{"formula": "sinoite (Si2N2O)", "case": "nickel substitutional on silicon (Ni_Si), q = -1, S = 3/2, approximately C1 symmetry", "xc": "HSE06", "summed spin population Σρ(N) [electrons]": 0.65, "summed spin population Σρ(Ni) [electrons]": 2.07, "summed spin population Σρ(O) [electrons]": 0.21, "summed spin population Σρ(Si) [electrons]": 0.07}
{"formula": "beta-Si3N4", "sg": "P63/m", "case": "oxygen-silicon pair (O_N–Si_N), -1 charge state, spin-1/2, at N sites with 3 and 3 Si neighbors at average distances of 1.74 and 1.74 Å respectively, near-C1 symmetry", "xc": "r2SCAN on HSE06 geometries", "summed spin population Σρ(N) [electrons]": 0.20, "summed spin population Σρ(O) [electrons]": 0.07, "summed spin population Σρ(Si) [electrons]": 0.73}